B6K2PSi in R-3m, No. 166 by r²SCAN+rVV10 → cell volume per atom 14 Å³ per atom
NaCuMn3Se4 in Cm by r²SCAN → mass density 4.33 g/cc, atomization energy per atom 3.62 eV per atom
Hf6NiSb2 in P-62m, No. 189 by r²SCAN → mass density 12.36 g/cc, decomposition energy ΔE_d (compound minus competing phases) -67 meV atom⁻¹, atomization energy per atom 5.87 eV per atom, electronic density of states at the Fermi level N(E_F) 0.55 per eV per atom
Cs2HfO3 in Cmcm by HSE → calculated lowest direct bandgap 5.40 eV, mass density 6.27 g/cc, decomposition energy ΔE_d (compound minus competing phases) -59 meV atom⁻¹
Cs2K3TlO4 in P21/m by r²SCAN → mass density 4.70 g/cc, decomposition energy ΔE_d (compound minus competing phases) 22 meV atom⁻¹, atomization energy per atom 2.96 eV per atom
Fe2MoNa2O5 in P-1, No. 2 by r²SCAN+U → cell volume per atom 11 Å³ per atom
AgLiSrTe2 in P2/m, No. 10 by r²SCAN+rVV10 → magnetization M 0.0 μ_B/atom
MnPdGa in P63/mmc by r²SCAN+rVV10 → magnetization M 1.3 μ_B/atom